First-principles data

Compound  System  Theory  Interatomic distance d_O–Al from the defect O, averaged over 3 adjacent Al atoms [Å]
AlN  O interstitial, -2 charge state, C_3v configuration  HSE06 at r2SCAN's lattice  1.791